Calculated properties

In₂TeS₂ (I4₁md), at 300 K / r2SCAN+rVV10 / lattice contribution to the thermal conductivity parallel to a 1.7 W m-1 K-1 / lattice thermal conductivity along [010] 1.7 W m-1 K-1 / κ_lat (c axis) 1.8 W m-1 K-1
MnSnTeO₆ (P321), at 600 K / r2SCAN+U / lattice thermal conductivity κL 3.8 W m-1 K-1 / lattice thermal conductivity κ_pure of isotopically pure material 3.8 W m-1 K-1 / lattice thermal conductivity of a polycrystal with 100 nm grains 2.7 W m-1 K-1 / lattice thermal diffusivity 1.2 mm²/s / ρc_v 3.16 MJ/(m³ K) / anharmonic phonon linewidth as a percentage of phonon frequency (weighted by heat capacity) 2.5
Al₅C₃N (P6₃/mmc), at 600 K / r2SCAN meta-GGA / lattice contribution to the thermal conductivity parallel to a 8.2 W m-1 K-1 / lattice thermal conductivity along [010] 8.2 W m-1 K-1 / κ_lat (c axis) 7.7 W m-1 K-1
In₈SbAs₇ (F-43m), at 300 K / r2SCAN+rVV10 / lattice thermal conductivity κL 16 W m-1 K-1 / lattice thermal conductivity κ_pure of isotopically pure material 16 W m-1 K-1 / lattice thermal conductivity of a polycrystal with 100 nm grains 5.4 W m-1 K-1 / lattice thermal diffusivity 12 mm²/s / ρc_v 1.37 MJ/(m³ K) / anharmonic phonon linewidth as a percentage of phonon frequency (weighted by heat capacity) 1.0
Y5ScN6 (C2/m), at 300 K / r2SCAN meta-GGA / lattice thermal conductivity κL 7.7 W m-1 K-1 / lattice thermal conductivity κ_pure of isotopically pure material 7.7 W m-1 K-1 / lattice thermal conductivity of a polycrystal with 100 nm grains 5.3 W m-1 K-1 / lattice thermal diffusivity 3.2 mm²/s / ρc_v 2.42 MJ/(m³ K) / anharmonic phonon linewidth as a percentage of phonon frequency (weighted by heat capacity) 3.0
Ba₃NbAs₃O (Pnma), at 300 K / r2SCAN+rVV10 / lattice contribution to the thermal conductivity parallel to a 2.8 W m-1 K-1 / lattice thermal conductivity along [010] 2.2 W m-1 K-1 / κ_lat (c axis) 1.4 W m-1 K-1
V₂Si₂O₇ (P-1), at 300 K / r2SCAN+U / lattice contribution to the thermal conductivity parallel to a 7.4 W m-1 K-1 / lattice thermal conductivity along [010] 7.3 W m-1 K-1 / κ_lat (c axis) 7.5 W m-1 K-1
Sr₂HfO₄ (P4₂/ncm), at 300 K / r2SCAN meta-GGA / lattice contribution to the thermal conductivity parallel to a 2.8 W m-1 K-1 / lattice thermal conductivity along [010] 2.8 W m-1 K-1 / κ_lat (c axis) 1.5 W m-1 K-1